Simulation summary

[r2SCAN] Pd5Cu2Ag5 in C2/m, no. 12: avg. Im ε_inter for λ from 800 to 2500 nm = 21
[r2SCAN] TaRuSi in Ima2, no. 46: avg. Im ε_inter for λ from 800 to 2500 nm = 35
[r²SCAN+U] LaCu3Ti4O12 in Im-3, no. 204: avg. Im ε_inter for λ from 800 to 2500 nm = 0.77
[r²SCAN+rVV10] SrLa4Se5 in C2/m, no. 12: avg. Im ε_inter for λ from 800 to 2500 nm = 13
[r²SCAN+rVV10] CoPdSe4 in P2/m, no. 10: avg. Im ε_inter for λ from 800 to 2500 nm = 31
[r2SCAN] Hf3RhIr2Al3 in P-62m: avg. Im ε_inter for λ from 800 to 2500 nm = 27
[r2SCAN] SrPdAl6 in P4/mmm, no. 123: avg. Im ε_inter for λ from 800 to 2500 nm = 29
[r2SCAN] Ta4GaC2 in Cmcm, no. 63: avg. Im ε_inter for λ from 800 to 2500 nm = 38
[r2SCAN] Y6AuP2Se3 in C2/m, no. 12: avg. Im ε_inter for λ from 800 to 2500 nm = 23
[r2SCAN] LaNiPdAs2 in P4/nmm, no. 129: avg. Im ε_inter for λ from 800 to 2500 nm = 32
[r2SCAN] CuAmSe2 in P3m1: avg. Im ε_inter for λ from 800 to 2500 nm = 6.1
[r2SCAN] famatinite-type Cu3AsSe4: avg. Im ε_inter for λ from 800 to 2500 nm = 14